Calculated properties

- tetragonal CoErC (space group P4₂/mmc), +0.8% axial strain in the [100] direction: PBEsol net moment 1.1 μB per atom
- monoclinic Al₆WMo (space group C2/m): revTPSS net moment 0.0 μB per atom
- orthorhombic SnIn₃Co₂Cu₂ (space group Pmm2), cell parameters taken from Cu₂Au₂In₃Sn: PBEsol net moment 0.3 μB per atom
- hexagonal Pt₆CrV (space group P6̄m2): PBEsol (remark: doubtful: two programs disagree under PBEsol) net moment 0.4 μB per atom
- tetragonal Ag₂UGe₂ (space group I4/mmm): LDA net moment 0.5 μB per atom
- tetragonal Al₃Ir₂Mn (space group P4/mmm), biaxial ε∥ = -1.2%, (110) plane: r2SCAN net moment 0.5 μB per atom
- monoclinic Fe₇MnB₈ (space group Cm): r2SCAN net moment 1.1 μB per atom
- tetragonal CoCs₂F₅ (space group P4/mmm): PBEsol net moment 0.0 μB per atom